amorphous In_1Ga_1Zn_2O_x
functional: r²SCAN
remark: a learned potential made the glass
share of linked metal-oxygen polyhedra that share a corner: 83 %
share of linked metal-oxygen polyhedra that share an edge: 17 %
share of linked metal-oxygen polyhedra that share a face: 0 %